First-principles data

Crystal & Symmetry & Theory & Result \\
\hline
SrNi2P2 & I4/mmm, tetragonal & r²SCAN & modulus of the nickel nuclear quadrupole coupling e²Qq/h 5.74 MHz; highest Ni NQR frequency 2.87 MHz; phosphorus electric field gradient (Vzz) 1.81 ×10²¹ V/m²; η of the EFG at P 0.00 \\
Ca6P2NBr3 & C2/m & r2SCAN+rVV10 & energy offset between the first and second valence bands 0.01 eV \\
Ti3GeO8 & C222, orthorhombic & r²SCAN & Pugh's ductility index (B/G) 2.92; longitudinal sound velocity 8.28 km/s; transverse sound velocity 4.01 km/s; mean acoustic wave velocity 4.51 km/s; ΘD 600 K; glass limit of κ_lat 1.8 W/m·K \\
KTlWSe4 & P2_1/m, monoclinic & r2SCAN+rVV10 & energy above the convex hull 43 meV per atom; E_coh 3.89 eV atom⁻¹; volumetric mass density 5.69 g/cm³; ΔEf with SOC -0.654 eV atom⁻¹ \\
CaYS2 & R-3m & r²SCAN & Y–S nearest-neighbor distance 2.78 angstrom; Ca–S nearest-neighbor distance 2.81 angstrom \\
HfRh2Pt8 & C2/m, monoclinic & r²SCAN & atomic volume 15 Å^3/atom \\
LaYBi2 & R-3m, rhombohedral & r2SCAN+rVV10 & average QTAIM atomic volume of La 24.7 Å^3; average QTAIM atomic volume of Y 17.9 Å^3; average QTAIM atomic volume of Bi 46.1 Å^3 \\
Cs3ScSb2 & Ibam & r2SCAN+rVV10 & energy offset between the first and second valence bands 0.36 eV \\